{"compound": "a-InGaZnO4 (cooling rate 270 K/ps)", "system": "hydroxyl's O at an O vacancy holding two H (charge +2)", "method": "HSE06 ΔSCF on r2SCAN geometries", "remark": "a learned potential made the glass; some sites include a lasting rearrangement of the glass", "site-to-site variation (1σ) in the O 1s core-level shift across 8 sites [eV]": 0.41}